Calculated properties

At the r²SCAN+rVV10 level, a free-standing HfO2 slab (parent phase: monoclinic P21/c, orientation: (001), cation layers: 6) (2×1 cell, bare, doped with 2 Al for Hf and 1 O vacancy per 53 Å² cell, dopants in the second cation layer) (remark: not checked against measurements) shows a mean effective coordination number of Al of 4.75, a mean bond length of Al of 1.861 Å, a mean Bader charge of Al of 2.50 e, a shortest distance from Al to Al of 3.24 Å, a shortest distance from Al to O vacancy of 2.84 Å and a mean change in the bond vectors far from the dopants of 0.02 Å.